[r2SCAN] La2Co2CSi2 [C2/m]: mean distance from the Co site to its first shell of neighbours = 1.777 Å